Compound  Space group  Functional  E_form [eV/atom]
LiNbIr6  Fm-3m  r2SCAN  -0.28